With G0W0@ωB97X-D3(BJ)//ωB97X-D3(BJ), we obtain for gaseous ScCl (name: scandium monochloride) (remark: not checked against measurements; a ground state's spin is unsure; spin-contaminated) a binding energy of occupied level 1 (counted from the highest, with levels of like energy grouped) of 6.6 eV, a binding energy of occupied level 2 (counted from the highest, with levels of like energy grouped) of 11.3 eV, a binding energy of occupied level 3 (counted from the highest, with levels of like energy grouped) of 12.1 eV, a binding energy of occupied level 4 (counted from the highest, with levels of like energy grouped) of 23.6 eV and a binding energy of occupied level 5 (counted from the highest, with levels of like energy grouped) of 39.2 eV.
With G0W0@ωB97X-D3(BJ)//ωB97X-D3(BJ), we obtain for gaseous Rh(NO) (name: nitrosylrhodium) (remark: not checked against measurements) a binding energy of occupied level 1 (counted from the highest, with levels of like energy grouped) of 8.0 eV, a binding energy of occupied level 2 (counted from the highest, with levels of like energy grouped) of 8.0 eV, a binding energy of occupied level 3 (counted from the highest, with levels of like energy grouped) of 9.5 eV, a binding energy of occupied level 4 (counted from the highest, with levels of like energy grouped) of 16.2 eV, a binding energy of occupied level 5 (counted from the highest, with levels of like energy grouped) of 17.2 eV and a binding energy of occupied level 6 (counted from the highest, with levels of like energy grouped) of 21.9 eV.
With G0W0@ωB97X-D3(BJ)//ωB97X-D3(BJ), we obtain for gaseous GeOCl2 (name: dichlorooxogermanium) a binding energy of occupied level 1 (counted from the highest, with levels of like energy grouped) of 11.2 eV, a binding energy of occupied level 2 (counted from the highest, with levels of like energy grouped) of 11.5 eV, a binding energy of occupied level 3 (counted from the highest, with levels of like energy grouped) of 12.8 eV, a binding energy of occupied level 4 (counted from the highest, with levels of like energy grouped) of 12.9 eV, a binding energy of occupied level 5 (counted from the highest, with levels of like energy grouped) of 13.2 eV and a binding energy of occupied level 6 (counted from the highest, with levels of like energy grouped) of 14.0 eV.
With G0W0@ωB97X-D3(BJ)//ωB97X-D3(BJ), we obtain for gaseous Sr(C5Me5)2 (name: bis(pentamethylcyclopentadienyl)strontium) a binding energy of occupied level 1 (counted from the highest, with levels of like energy grouped) of 7.0 eV.
Calculations on gaseous GeCl(NH2) (name: amidochlorogermanium) with G0W0@ωB97X-D3(BJ)//ωB97X-D3(BJ) yield a binding energy of occupied level 1 (counted from the highest, with levels of like energy grouped) of 10.0 eV, a binding energy of occupied level 2 (counted from the highest, with levels of like energy grouped) of 10.5 eV, a binding energy of occupied level 3 (counted from the highest, with levels of like energy grouped) of 11.5 eV, a binding energy of occupied level 4 (counted from the highest, with levels of like energy grouped) of 11.8 eV, a binding energy of occupied level 5 (counted from the highest, with levels of like energy grouped) of 13.3 eV and a binding energy of occupied level 6 (counted from the highest, with levels of like energy grouped) of 17.2 eV.
Calculations on gaseous NiF(iPr-amd) (name: (N,N'-diisopropylacetamidinato)fluoronickel) with G0W0@ωB97X-D3(BJ)//ωB97X-D3(BJ) (remark: not checked against measurements) yield a binding energy of occupied level 1 (counted from the highest, with levels of like energy grouped) of 8.1 eV, a binding energy of occupied level 2 (counted from the highest, with levels of like energy grouped) of 9.4 eV, a binding energy of occupied level 3 (counted from the highest, with levels of like energy grouped) of 10.3 eV, a binding energy of occupied level 4 (counted from the highest, with levels of like energy grouped) of 10.6 eV, a binding energy of occupied level 5 (counted from the highest, with levels of like energy grouped) of 10.7 eV and a binding energy of occupied level 6 (counted from the highest, with levels of like energy grouped) of 10.9 eV.
With G0W0@ωB97X-D3(BJ)//ωB97X-D3(BJ), we obtain for gaseous HfCl3(acac) (name: (acetylacetonato)trichlorohafnium) (remark: not checked against measurements) a binding energy of occupied level 1 (counted from the highest, with levels of like energy grouped) of 10.0 eV, a binding energy of occupied level 2 (counted from the highest, with levels of like energy grouped) of 10.9 eV, a binding energy of occupied level 3 (counted from the highest, with levels of like energy grouped) of 11.0 eV, a binding energy of occupied level 4 (counted from the highest, with levels of like energy grouped) of 11.5 eV, a binding energy of occupied level 5 (counted from the highest, with levels of like energy grouped) of 11.6 eV and a binding energy of occupied level 6 (counted from the highest, with levels of like energy grouped) of 12.0 eV.
With G0W0@ωB97X-D3(BJ)//ωB97X-D3(BJ), we obtain for gaseous MoI (name: molybdenum monoiodide) (remark: not checked against measurements) a binding energy of occupied level 1 (counted from the highest, with levels of like energy grouped) of 8.0 eV, a binding energy of occupied level 2 (counted from the highest, with levels of like energy grouped) of 8.2 eV, a binding energy of occupied level 3 (counted from the highest, with levels of like energy grouped) of 8.9 eV, a binding energy of occupied level 4 (counted from the highest, with levels of like energy grouped) of 9.1 eV, a binding energy of occupied level 5 (counted from the highest, with levels of like energy grouped) of 10.0 eV and a binding energy of occupied level 6 (counted from the highest, with levels of like energy grouped) of 10.0 eV.
Calculations on gaseous InHMeCl (name: chlorohydrido(methyl)indium) with G0W0@ωB97X-D3(BJ)//ωB97X-D3(BJ) yield a binding energy of occupied level 1 (counted from the highest, with levels of like energy grouped) of 10.3 eV.
Calculations on gaseous NbF2Cl2 (name: dichlorodifluoroniobium) with G0W0@ωB97X-D3(BJ)//ωB97X-D3(BJ) (remark: not checked against measurements) yield a binding energy of occupied level 1 (counted from the highest, with levels of like energy grouped) of 8.5 eV, a binding energy of occupied level 2 (counted from the highest, with levels of like energy grouped) of 12.1 eV, a binding energy of occupied level 3 (counted from the highest, with levels of like energy grouped) of 12.5 eV, a binding energy of occupied level 4 (counted from the highest, with levels of like energy grouped) of 12.5 eV, a binding energy of occupied level 5 (counted from the highest, with levels of like energy grouped) of 12.9 eV and a binding energy of occupied level 6 (counted from the highest, with levels of like energy grouped) of 13.3 eV.
Calculations on gaseous AsOF2 (name: difluorooxoarsenic) with G0W0@ωB97X-D3(BJ)//ωB97X-D3(BJ) (remark: not checked against measurements) yield a binding energy of occupied level 1 (counted from the highest, with levels of like energy grouped) of 12.3 eV, a binding energy of occupied level 2 (counted from the highest, with levels of like energy grouped) of 12.6 eV, a binding energy of occupied level 3 (counted from the highest, with levels of like energy grouped) of 12.9 eV, a binding energy of occupied level 4 (counted from the highest, with levels of like energy grouped) of 13.4 eV, a binding energy of occupied level 5 (counted from the highest, with levels of like energy grouped) of 14.0 eV and a binding energy of occupied level 6 (counted from the highest, with levels of like energy grouped) of 15.2 eV.
With G0W0@ωB97X-D3(BJ)//ωB97X-D3(BJ), we obtain for gaseous PH2(SiH3) (name: (silyl)phosphine) a binding energy of occupied level 1 (counted from the highest, with levels of like energy grouped) of 10.0 eV, a binding energy of occupied level 2 (counted from the highest, with levels of like energy grouped) of 11.8 eV, a binding energy of occupied level 3 (counted from the highest, with levels of like energy grouped) of 12.6 eV, a binding energy of occupied level 4 (counted from the highest, with levels of like energy grouped) of 13.1 eV, a binding energy of occupied level 5 (counted from the highest, with levels of like energy grouped) of 14.0 eV and a binding energy of occupied level 6 (counted from the highest, with levels of like energy grouped) of 17.7 eV.